Rh7Y4P6 (Im-3m, no. 229)
functional: DFT (r2SCAN)
Vzz at the Y nucleus: 12.3 ×10²¹ V/m²
Y quadrupolar asymmetry parameter ηQ: 0.00
Vzz at the P nucleus: 2.39 ×10²¹ V/m²
P quadrupolar asymmetry parameter ηQ: 0.00

Zn2PdZr (Pmmn, no. 59)
functional: DFT (r2SCAN)
shear modulus: 40.7 GPa
modulus of elasticity: 110 GPa
Poisson's ratio: 0.35
density: 8.57 g/cm³
bulk modulus: 125 GPa
universal elastic anisotropy (AU): 3.1